We ran DFT (PBEsol) on Sc2PtAl4Pb2 (I4/mmm) and found that its atomic volume is 20.1 Å³ per atom.
We ran DFT (PBEsol) on Ga4AsBi3 (P-43m) and found that its calculated electronic band gap is 0.00 eV.